- Ru(0001) (clean surface), reaction Hf(NMe2)4 → C8H23HfN4* + H* (by C-H scission; Hf(NMe2)4 = tetrakis(dimethylamido)hafnium) at a full inhibitor layer of butanoic acid (bound by nPrCOOH → C4H7O2* + ½ H2; 6.3 per nm²), less one molecule per cell,, cell footprint 1.57 nm²: r2SCAN+rVV10 reacting C···H separation at the transition state 2.21 angstrom, reacting H···Ru separation at the transition state 3.06 angstrom, reacting C···Ru separation at the transition state 3.76 angstrom
- bare W(110), reaction Zr(NMe2)4 → C8H23N4Zr* + H* (by C-H scission; Zr(NMe2)4 = tetrakis(dimethylamido)zirconium) at a full inhibitor layer of acetylacetone (enol) (bound by Hacac → C5H7O2* + ½ H2; 2.7 per nm²), 1.48 nm² cell: r2SCAN+rVV10 (remark: an unconfirmed saddle) reacting C···H separation at the transition state 1.90 angstrom, reacting H···W separation at the transition state 1.87 angstrom, reacting C···W separation at the transition state 3.48 angstrom